Simulation summary

Crystal & Case & Theory & Remark & Result \\
\hline
Si at the Σ5 (210)[001] symmetric tilt grain boundary in fcc Rh & 1.24 solute atoms per nm² & RPBE & the same calculation in r2SCAN missed its lab check & solute segregation energy from its most stable site in bulk Rh to the most favourable segregation site (negative for exothermic segregation) -0.88 eV \\
C diffusion along the coincidence interface of Rh(111) with N-terminated TiN(111) & matched at 16:13 surface cells, rotated by 13.9°, TiN strained by -0.4% and -0.4% & DFT-r2SCAN & this method missed its lab check; an idealized interface & solute segregation energy from the preferred site in bulk rhodium (negative for binding) -0.13 eV \\